KNbB<sub>2</sub>O<sub>6</sub> (Cmc2<sub>1</sub>); r2SCAN; mass per unit volume 2.81 g/cm^3; energy above the convex hull of competing phases 70 meV atom⁻¹; cohesive energy E<sub>c</sub> 6.30 eV atom⁻¹
NiPt<sub>3</sub>Si<sub>4</sub> (Pm); r2SCAN; mass per unit volume 10.95 g/cm^3; energy above the convex hull of competing phases 4 meV atom⁻¹; total DOS at the Fermi energy 0.25 per eV per atom
Cs<sub>2</sub>Mg<sub>15</sub>H<sub>32</sub> (C2/m); r²SCAN+rVV10; mass per unit volume 1.94 g/cm^3; energy above the convex hull of competing phases 27 meV atom⁻¹; cohesive energy E<sub>c</sub> 2.38 eV atom⁻¹
TaMo<sub>2</sub>C<sub>3</sub> (P-62m); r2SCAN; mass per unit volume 10.57 g/cm^3; energy above the convex hull of competing phases 149 meV atom⁻¹; cohesive energy E<sub>c</sub> 7.20 eV atom⁻¹; total DOS at the Fermi energy 0.33 per eV per atom
Cu<sub>12</sub>Sb<sub>3</sub>AsS<sub>16</sub> (Amm2); r²SCAN+rVV10; mass per unit volume 4.73 g/cm^3; energy above the convex hull of competing phases 20 meV atom⁻¹; cohesive energy E<sub>c</sub> 3.75 eV atom⁻¹; total DOS at the Fermi energy 0.09 per eV per atom
Ni<sub>11</sub>Ge<sub>3</sub>Se<sub>2</sub> (I4/mmm); r²SCAN+rVV10; mass per unit volume 8.42 g/cm^3; cohesive energy E<sub>c</sub> 4.78 eV atom⁻¹; total DOS at the Fermi energy 0.32 per eV per atom
Co<sub>2</sub>NbGa (Fm-3m); r2SCAN; mass per unit volume 8.96 g/cm^3; energy above the convex hull of competing phases -116 meV atom⁻¹; cohesive energy E<sub>c</sub> 5.03 eV atom⁻¹; total DOS at the Fermi energy 0.20 per eV per atom
Ac<sub>4</sub>Si<sub>2</sub>PO<sub>8</sub>Cl (P2<sub>1</sub>/m); r²SCAN+rVV10; mass per unit volume 6.97 g/cm^3; energy above the convex hull of competing phases 42 meV atom⁻¹; cohesive energy E<sub>c</sub> 6.61 eV atom⁻¹
GeSi<sub>6</sub>C<sub>7</sub> (P6<sub>3</sub>); r2SCAN; mass per unit volume 3.66 g/cm^3; energy above the convex hull of competing phases 59 meV atom⁻¹; cohesive energy E<sub>c</sub> 6.28 eV atom⁻¹
KNb4O4N (P4/mmm); r2SCAN; mass per unit volume 6.00 g/cm^3; energy above the convex hull of competing phases 190 meV atom⁻¹; cohesive energy E<sub>c</sub> 6.24 eV atom⁻¹; total DOS at the Fermi energy 0.43 per eV per atom
ZnSe (P-3m1); r²SCAN+rVV10; mass per unit volume 3.59 g/cm^3; energy above the convex hull of competing phases 231 meV atom⁻¹; cohesive energy E<sub>c</sub> 2.79 eV atom⁻¹; vs experiment: ZnSe (F-43m): cohesive energy = 2.58 eV per atom (heats of formation); ZnSe (stilleite, cubic, F-43m): density = 5.263 g/cm³ (298 K, X-ray cell volume)
InAs (Pnnm); r²SCAN+rVV10; mass per unit volume 5.61 g/cm^3; cohesive energy E<sub>c</sub> 3.14 eV atom⁻¹; vs experiment: InAs (F-43m): cohesive energy = 3.1 eV per atom (298 K); InAs (zincblende, F-43m): density = 5.67 g/cm³ (300 K)
LuN (Fm-3m); r2SCAN; mass per unit volume 11.81 g/cm^3; cohesive energy E<sub>c</sub> 6.63 eV atom⁻¹; vs experiment: density = 11.59 g/cm³ (NaCl type)
MnFe<sub>2</sub>Sn<sub>3</sub> (Cmmm); r2SCAN; mass per unit volume 7.74 g/cm^3; energy above the convex hull of competing phases 40 meV atom⁻¹; cohesive energy E<sub>c</sub> 3.70 eV atom⁻¹; total DOS at the Fermi energy 0.62 per eV per atom
Ba<sub>31</sub>TmO<sub>31</sub>N (C2/m); r²SCAN0; mass per unit volume 6.15 g/cm^3; energy above the convex hull of competing phases 27 meV atom⁻¹
Sr<sub>3</sub>MnFeO<sub>6</sub> (Cmcm); r²SCAN+U; mass per unit volume 5.18 g/cm^3; energy above the convex hull of competing phases 14 meV atom⁻¹